Calculated properties

Ge(100)-(2×1), with one SH and one H on each dimer, and every SH on the same side of the row, recoil ejection of GeH from the surface, kick along the outward normal to the group GeH as a whole, which has 3 Ge-Ge bonds to the surface and whose Ge lies 2.34 Å below the highest atom, 1.28 nm² cell at 0 K, one trajectory after a recoil of 7.901 eV
functional: r²SCAN molecular dynamics
local moment μ(GeH) (within atomic spheres, t = 126.38 fs): 0.23 Bohr magnetons
local moment μ(GeH) (within atomic spheres, t = 156.99 fs): 0.28 Bohr magnetons
local moment μ(GeH) (within atomic spheres, t = 190.96 fs): 0.30 Bohr magnetons
local moment μ(GeH) (within atomic spheres, t = 228.43 fs): 0.32 Bohr magnetons